Simulation summary

At the PBEsol ΔSCF on r2SCAN+rVV10 geometries level, an F atom (bonded to Xe, and to Hf of the surface) of intact adsorbed XeF2 on hydroxylated monoclinic HfO2(001), with 7.6 bridging OH per nm² (coverage 0.95 per nm²) (remark: not checked against measurements; at best metastable, as a reacted form is lower; less sure, as electrons probably drifted into a level that the hole pulls down) shows a F 1s core-level shift (CLS) from the line of F bound to Xe in gas-phase XeF2 of -0.88 eV.

According to r2SCAN ΔSCF on r2SCAN+rVV10 geometries, an F atom (in ClF; bonded to Cl) of reacted ClF3 (split into ClF (on O) and 2 × F (on Zr)) on hydroxylated monoclinic ZrO2(-111) surface (4.5 bridging OH/nm²) (coverage 0.75 per nm²) (remark: not checked against measurements; other products may be lower) has a ΔBE F 1s vs. gaseous ClF3 reference averaged over 3 F atoms bonded to Cl of -5.10 eV, an initial-state contribution to the F 1s core-level shift relative to F bonded to Cl in gaseous ClF3, a mean over 3 such atoms of -3.03 eV and a final-state (screening) contribution to the F 1s binding-energy shift relative to F bonded to Cl in gaseous ClF3, averaged over 3 such atoms of -2.07 eV.

According to HSE06 ΔSCF on r2SCAN+rVV10 geometries, an F atom (in F6Mo; bonded to Mo; accepting an H bond from O; one of 4 alike) of reacted MoF6 (turned into F6MoO (with O from the slab, on Ga)) on GaN(0001) with its top Ga layer fully capped by OH and H2O in a 3:1 ratio (coverage 0.95 per nm²) (remark: not checked against measurements; the slab has an unscreened polarization field; the surface is metastable, as it has a lower form; other products may be lower) has a F 1s core-level shift (CLS) from the line of F bound to Mo in gas-phase MoF6 of -3.33 eV.

According to HSE06 ΔSCF on r2SCAN+rVV10 geometries, an F atom (bonded to Mo, and to Ti of the surface; F-Mo 2.06 Å, F-surface Ti 2.07 Å) of intact adsorbed MoF6 on (001)-oriented anatase TiO2 after surface hydroxylation (4.7 × 10¹⁴ terminal OH groups/cm²) (coverage 0.78 per nm²) (remark: not checked against measurements; the real surface's full reconstruction is left out; at best metastable, as a reacted form is lower) has a F 1s core-level shift (CLS) from the line of F bound to Mo in gas-phase MoF6 of -2.52 eV.